Task: estimate the r²SCAN result for LiNaNb2O6 (space group C2/c) (remark: doubtful: the cell and its end members may not have kept one structure).
Answer: energy relative to the composition-weighted average of LiNbO3 and NaNbO3 in their C2/c forms -10.70 meV/atom